MgCd$_3$Te$_4$ (Amm2, no. 38) by r²SCAN+SOC => volume per atom 34.9 A^3/atom
Au$_2$CdZn (P4/mmm, no. 123) by SOGGA => formation energy from the elements -0.21 eV per atom